{"compound": "I-modified H-Si(111) (originally one H on each top Si, 2.6 I/nm² in place of H)", "system": "recoil ejection of I from the surface, T = 0 K, cell area A = 1.15 nm², outward recoil ⊥ surface, outermost I bound to 1 surface Si", "method": "r2SCAN", "remark": "Bader's method divides the host's own bonds unreliably", "mean partial charge from Bader analysis on the silicon attached to it before momentum transfer [e]": 0.26}